We ran HISS on interstitial H in amorphous In-W-Zn-O with an In:W:Zn atomic ratio of 3:1:2 (remark: a learned potential made the glass; not checked against measurements; leaves out levels buried in the valence band) and found that its site-to-site standard deviation of the filled KS defect state, q = -1, hydroxyl plus two trapped electrons is 0.41 eV. When Si_Y–v_O in C-type Y2O3 (charge +3, C1 symmetry, local vibrational mode: the 2nd highest of 4) is calculated with r2SCAN meta-GGA, the kinetic energy distribution (KED) fraction for the Si atom in the defect is 0.43, the fraction of the mode's kinetic energy on an O atom 1.67 Å from the defect's Si (larger fraction of 2 such atoms) is 0.20, the mode kinetic energy fraction on O at 1.67 Å from the defect Si atom (lower value of 2 such neighbors) is 0.18, the mode kinetic energy fraction on O at 1.68 Å from the defect's Si is 0.14 and the angle of the mode eigenvector to a ⟨100⟩ axis at the defect's silicon atom is 22 deg. We ran r²SCAN+rVV10 on the reaction N-Ta(NMe2)4* + N → N-Ta(NMe2)3(NMeCH2)* + NH (hydrogen abstraction by a radical; following N-H* + Ta(NMe2)5 → N-Ta(NMe2)4* + HNMe2; the grafted Ta is bonded to one N of the surface) on θ-TaN(0001), with a full layer of NH in the places of the next N (periodic surface cell, 0.89 nm²) (remark: its electronic state is in doubt) and found that its ZPE(TS) − ZPE(separated reactants) is -0.16 eV, its ZPE(adsorbed state before reaction) − ZPE(separated reactants) is 0.02 eV and its zero-point vibrational energy (ZPVE) correction to the reaction energy between separated reactants and separated products is -0.14 eV. We ran a collision-limit estimate on CCSD(T)//PBE0-D3(BJ) on the gas-phase reaction Ru(CO)4 → Ru(CO)3 + CO (remark: not checked against measurements) and found that its maximum possible log10 k∞ at 200 °C, k∞ in s⁻¹ is 0.2. We ran LAK on r²SCAN geometries on an O atom (bonded to 2 Ga and 1 Zn; 4.00 Å from the defect) at an O vacancy with one H 2.8 Å away (charge -1; as H on metal; the missing O was bonded to 2 Ga and 1 Zn; the metals nearest to the vacant site are Ga at 1.5 Å, Ga at 1.5 Å, Zn at 2.6 Å, Ga at 3.5 Å and Zn at 3.5 Å) in amorphous Ga-Zn oxide (Ga:Zn = 2:1) (remark: such values missed their lab check; a learned potential made the glass; metals trap two of the electrons) and found that its ¹⁷O NMR quadrupolar coupling parameter C_Q is 5.55 MHz. We ran HSE06-D3(BJ)//r²SCAN+rVV10 on the reaction N-H* + Cu(acac)2 → N-Cu(acac)* + Hacac (first ligand exchange) on β-phase Si3N4(0001) with surface group densities of 6.0 nm⁻² (NH2) and 6.0 nm⁻² (NH) (periodic surface cell, 1.50 nm²) (remark: r2SCAN+rVV10 missed its lab check on barriers; a higher saddle may lie on the way; the saddle covers only a later part of the step; the saddle covers only part of the step) and found that its energy barrier of the reverse surface reaction, from adsorbed products is 0.00 eV. When Bi on Al's site in Al8SbAs7 (F-43m) (an ordered alloy, on the 16e site with 4 As neighbours at a mean 2.48 Å) is calculated with r²SCAN with HSE06 band edges (remark: spin-orbit coupling matters here, and is left out), the charge-state transition level (+/0) referenced to the VBM is 0.73 eV and the charge-state transition level (+/0) under the CBM is 0.93 eV. We ran HSE06 hybrid DFT on As on Si's site next to Se on Si's site in diamond cubic Si (Fd-3m) (charge 0, spin 1/2, about C3v symmetry, nucleus: Si with 3 Si at 2.33 to 2.34 Å and 1 Se at 2.41 Å, with the most spin, mean of 3 alike) (remark: probably depends on the cell's size) and found that its Voronoi spin population of the atom is 0.107 electrons, its l = 0 projected spin population in the atom's PAW sphere is 0.004 electrons and its PAW-sphere p spin population of the atom is 0.036 electrons. We ran HSE06 hybrid DFT on a Mn_i center in CuAu-ordered GaAlAs2 (#115) (alloy with ordered site occupancies) (remark: a lower state may be missing; this method missed its lab check on levels) and found that its no-phonon line energy for hole trapping by the defect in charge state +1 is 1.24 eV, its reorganization energy for hole capture by the q = +1 defect is 0.66 eV, its mean energy of the phonons coupled to hole capture by a centre of charge +1 is 23 meV, its lower bound on the HR factor for hole capture at charge +1 is 29.2, its classical activation barrier to radiationless hole capture at a centre of charge +1 is 0.13 eV and its luminescence band maximum for radiative capture of a hole by the defect with charge +1 is 0.58 eV. When a Ga atom (bonded to 4 O; 3.66 Å from the defect) at an O vacancy holding one H (charge -1; as H on metal; the missing O was bonded to 2 Ga and 1 Zn; nearest metals Ga at 1.2 Å, Ga at 1.8 Å, Zn at 2.1 Å, Ga at 3.4 Å and Ga at 3.7 Å) in amorphous oxide of Ga and Zn in the atomic ratio 1:1 is calculated with r2SCAN meta-GGA (remark: such values missed their lab check; a learned potential made the glass; metals trap two of the electrons), the ⁷¹Ga C_Q is -20.2 MHz and the electric-field-gradient (EFG) asymmetry η is 0.55. When Mo diffusion along the coincidence interface of Ru(0001) with Si-terminated 3C-SiC(111) (4:3 supercell match, relative rotation 30°, with the strain (1.4% and 1.4%) applied to SiC) is calculated with r2SCAN meta-GGA (remark: this method missed its lab check; an idealized interface), the Em of the substitutional Mo–Ru vacancy pair along [2-1-10] is 2.45 eV and the Em of the substitutional Mo–Ru vacancy pair along [01-10] is 2.45 eV. We ran rev-vdW-DF2 on Pt(PF3)2 on the (111) surface of platinum (remark: some starts fell apart, so it may be short-lived) and found that its shortest bond between an Pt atom of the adsorbate and an Pt atom of the surface is 2.59 Å, its intramolecular Pt–P bond length of the adsorbed species is 2.20 Å and its intramolecular F–P bond length of the adsorbed species is 1.57 Å.